First-principles data

[GFN1-xTB (tight binding)] In4P2AsSb (space group P-4m2): volume = 29 Å³/atom
[LDA] GaAlSb2 (space group F-43m): volume = 28 Å³/atom